Computed values

Within DFT (r2SCAN), Mg6IrCu5 [Cmmm] is found to have a C44 of 68.0 GPa, a C55 of 70.3 GPa and a C66 of 8.6 GPa.